First-principles data

formula & space group & case & functional & remark & E_surf [J/m²] \\
\hline
Ti₅WZn₂ & I4/mmm, no. 139 & (100) slab, film thickness 11.3 Å & r2SCAN+SOC & doubtful: it includes the strain energy of another functional's geometry & 2.10 \\
CaAu₂Si₂ & I4/mmm, no. 139 & (100) slab, film thickness 8.6 Å & r2SCAN+SOC & doubtful: it includes the strain energy of another functional's geometry & 0.97 \\
Ga₈Sn & I4/mmm, no. 139 & (110) slab, film thickness 12.3 Å & PET-MAD-S 1.6 (machine-learned potential) & - & 0.49 \\
Ta₂Nb₂C₃ & R-3m, no. 166 & (10-11) slab, film thickness 10.7 Å & HISS & doubtful: it includes the strain energy of another functional's geometry & 3.33 \\
Ti5O2 & C2/c & (001) surface, 10.7 Å film & MACE-MPA-0 (machine-learned potential) & - & 1.86 \\
Ba₂Sn₃O₈ & C2/m, no. 12 & (110) slab, film thickness 17.1 Å & DFT (PBEsol) & - & 0.80 \\
BaLaNiRuO₆ & I-4, no. 82 & (100) slab, film thickness 11.1 Å & hybrid DFT (HSE06) & - & 1.06 \\
CaPdCd & Pnma, no. 62 & (010) slab, film thickness 8.6 Å & optB88-vdW & doubtful: it includes the strain energy of another functional's geometry & 1.00 \\
Sc₃P & Pnma, no. 62 & (010) slab, film thickness 4.1 Å & DFT (r2SCAN) & - & 1.60 \\
Ni2Si & Fm-3m & (111) surface, 15.2 Å film & hybrid DFT (HSE06) & doubtful: it includes the strain energy of another functional's geometry & 1.26 \\
LaRhNiP₂ & P4/nmm, no. 129 & (100) slab, film thickness 12.2 Å & DFT (r2SCAN) & - & 1.11 \\
Y5Sc4In4 & I4/m & (101) surface, 4.4 Å film & r2SCAN+D3(BJ) & - & 1.42 \\